Computed values

- SnO<sub>2</sub>(100) [P4<sub>2</sub>/mnm] with a Cu<sub>2</sub>HgSiS<sub>4</sub>(110) [Pmn2<sub>1</sub>] overlayer: r2SCAN+rVV10 separation work 0.394 J/m², shortest nearest-neighbor distance across the interface 2.16 Å, interface dipole (ID) -1.03 eV
- F-43m InAs(110) on P21/m ZrS3(001): r2SCAN+rVV10 separation work 0.226 J/m², shortest nearest-neighbor distance across the interface 2.29 Å, interface dipole (ID) -0.728 eV
- TiN(100) [Fm-3m] with an YGe(001) [Cmcm] overlayer: r2SCAN+rVV10 separation work 1.10 J/m², shortest nearest-neighbor distance across the interface 2.45 Å, contact potential difference 0.371 eV
- SrMg<sub>2</sub>As<sub>2</sub>(0001) [P-3m1] with a Pd(111) [Fm-3m] overlayer, fit 2: r2SCAN+rVV10 (remark: this method failed a lab check: work of separation) separation work 2.18 J/m²